DFT-PBEsol run on ZnSm2Y (P4mm) finished: density of states within about 0.2 eV of the Fermi level = 4.237 states/eV per atom, mean Fermi velocity = 0.668 10⁵ m/s, spin polarisation near the Fermi level = 76.25 %, largest spin moment on one atom = 6.133 μB
vdW-DF3-opt1 run on BeTe (F-43m), +2.4% biaxial strain in the (110) plane, other dimensions held finished: computed smallest direct gap = 3.328 eV [measured: unstrained BeTe (F-43m): smallest direct gap = 4.1 eV (298 K)]
DFT-PBEsol run on V7Pt (Im-3m) finished: volume = 13 Å³/atom
DFT-r2SCAN run on Sr3Ca3SnS8 (R-3m), +1.5% [11-20] uniaxial strain finished: static dielectric constant = 10
DFT-PBEsol run on PtAlSi (F-43m) finished: volume = 16 Å³/atom
PBEsol+D3(BJ) run on ZnGa2STe2Se (P1) finished: electron effective mass = 0.20 m_e
DFT-PBEsol run on HfRhCuSi2 (F222) finished: density of states within about 0.4 eV of the Fermi level = 0.435 states/eV per atom, highest zone-centre vibration of the computed cell = 533.3 cm⁻¹
DFT-r2SCAN run on K4H2ClBr (P2/m), P = 4 GPa finished: lattice constant a = 7.017 Å, lattice constant b = 4.054 Å, lattice constant c = 7.050 Å, density = 2.404 g/cm³, mean distance to the nearest neighbour = 2.785 Å, shortest distance from K to its first shell of neighbours = 2.692 Å
DFT-PBEsol run on Mg4RhNi (P4/mmm) finished: lowest optical phonon at the zone centre (negative if imaginary) = 71.53 cm⁻¹, resistivity from phonons at 300 K (in the basal plane) = 7.954 μΩ cm, resistivity from phonons at 300 K (along c) = 6.504 μΩ cm, electron-phonon coupling constant λ = 0.178, electrons' mean free path at 300 K = 18.45 nm
B3PW91 run on SiCl4 (C2/c), at 3 GPa finished: computed band gap = 7.5 eV
SevenNet-0 (machine-learned potential) run on Sc5GaN6 (Pmmm) finished: volume = 11 Å³/atom
DFT-HSE06 run on Ir5Ni (P4/mmm), +2% biaxial strain parallel to (110), zero out-of-plane strain finished: computed band gap = 0.0 eV
PET-OMat-S (machine-learned potential) run on NaSbTe2 (P4mm) finished: formation energy = -0.4 eV/atom
DFT-HSE06 run on V6IrNi (Pm-3) finished: density of states within about 0.2 eV of the Fermi level = 0.699 states/eV per atom, shear modulus (Hill average) = 118.0 GPa, Young's modulus (Hill average) = 305.3 GPa, elastic constant C11 = 458.9 GPa, elastic constant C12 = 140.3 GPa, elastic constant C44 = 96.35 GPa
DFT-r2SCAN run on NaAuS2 (Pmmm) finished: formation energy = -0.5 eV/atom
WC+SOC run on MgY3C (Pm-3m) finished: density of states within about 0.2 eV of the Fermi level = 1.394 states/eV per atom